DFT results

matlockite-type BaFCl [P4/nmm, No. 129], +2.4% shear strain between [001] and [110] by HLE16 -> mean electronic relative permittivity 2.464, long-wavelength refractive index (mean over directions) 1.570 [experiment: unstrained BaFCl (tetragonal, P4/nmm): refractive index 1.64 (at 589 nm)]
Ti6Ga2C [P4/mmm], +2% uniaxial strain along [001] by PBEsol (remark: without LO-TO splitting) -> top optical phonon 739 cm⁻¹
RuRhPt4Al6 [I4/mmm] by vdW-DF3-opt1 (remark: doubtful: the cell and its end members may not have kept one structure) -> energy of mixing from RhPt2Al3 and RuPt2Al3 in the P4/mmm structure -1.606 meV/atom
orthorhombic Lu₃ScSe₃O₄ [Amm2, No. 38], on the lattice of Lu3ScS3O4 by HSE06 (remark: doubtful: the k-mesh, or the interpolation on it, may be too coarse) -> calculated band gap 1.4 eV
CsRbLi4Bi2 [Pmm2] by HSE06 (remark: doubtful) -> hole mass (harmonic mean over directions) 0.260 m_e
hexagonal SrCaNI [P6₃mc, No. 186] by PET-MAD-S 1.6 (machine-learned potential) -> lowest optical phonon at the zone centre (negative if imaginary) 49.41 cm⁻¹
cubic perovskite BaMoO₃ [Pm-3m, No. 221] by LDA -> density of states within about 0.4 eV of the Fermi level 0.367 states/eV per atom
NbNi2 [P6/mmm] by LDA -> energy of formation -0.2 eV per atom
Cu4Zn2Al [I4/mmm] by PBEsol -> bulk modulus 122 GPa
tetragonal Ag₂CuRu [P4mm, No. 99] by MACE-MPA-0 (machine-learned potential) -> volume 15 Å³ per atom
SrCa3Ga2 [P4mm] by r2SCAN -> resistivity at 300 K 33 μΩ cm
In3AlP3As [Amm2] by HSE06 -> calculated smallest direct gap 1.712 eV
half-Heusler YPdSb, -1.2% biaxial strain in the (001) plane by LDA -> volume 22 Å³ per atom
orthorhombic HfTaNbC₂ [Imm2, No. 44], -1% biaxial strain in the (001) plane by r2SCAN -> volume 14 Å³ per atom
WMoSe4 [Cm] by rVV10 -> lowest optical phonon at the zone centre (negative if imaginary) 96.08 cm⁻¹
Al4NP2As [P-4m2] by r2SCAN (remark: without LO-TO splitting) -> top optical phonon 529 cm⁻¹
orthorhombic ordered Cd₀.₂₅Zn₀.₇₅Se₀.₂₅Te₀.₇₅ [Amm2, No. 38] by PBEsol+D3(BJ) (remark: without LO-TO splitting) -> top optical phonon 210 cm⁻¹
Ti2TaNb3 [Cmmm], on the lattice of Ti2TaMo3 by PBEsol -> lowest optical phonon at the zone centre (negative if imaginary) 87.74 cm⁻¹
trigonal TiV₂Si₂C₅ [P3m1, No. 156], on the lattice of TiNb2Si2C5 by HSE06 -> lowest optical phonon at the zone centre (negative if imaginary) 90.71 cm⁻¹
TiHfC2 [R-3m] by r2SCAN-L -> resistivity times mean free path, ρλ (along c) 23.92 10⁻¹⁶ Ω m²
monoclinic ordered Na₀.₅Li₀.₅RbS [C2, No. 5] by HSE06 (remark: doubtful) -> hole mass (harmonic mean over directions) 1.232 m_e
orthorhombic TaNb₂W₂Ti [Cmmm, No. 65] by r2SCAN+SOC -> density of states within about 0.2 eV of the Fermi level 1.079 states/eV per atom
orthorhombic Rh₃PtAl₄ [Pmmm, No. 47], at 6 GPa by HSE12 -> lowest optical phonon at the zone centre (negative if imaginary) 104.8 cm⁻¹
Mo4STe7 [P3m1] by rVV10 -> energy of formation -0.2 eV per atom